First-principles data

## Ti2CN [I41/amd], Hf on Ti's site, an ordered alloy
r2SCAN results
Bader charge of Hf: 2.11 e
magnetic moment of Hf: 0 μB
relaxation volume: 5.2 Å³
shortest Hf-N distance: 2.18 Å
shortest Hf-C distance: 2.19 Å